Computed values

Formula & Space group & Case & Theory & d_min(N-Rh) [Å] \\
\hline
rhodium metal (Rh) & Fm-3m & Ti_Rh-N_i pair, 3.38 Å pair in a 108-site cell, 3 host atoms common to both first shells, N–Rh coordination number 6 & r2SCAN & 2.00 \\